Formula  Space group  System  Method  Surface formation energy [J/m^2]
scheelite-type F4SrZn(001)  -  5.8 Å film  HSE06  0.4
PdTl2(101)  I4/mcm  10.9 Å film  PET-OMat-S (machine-learned potential)  0.4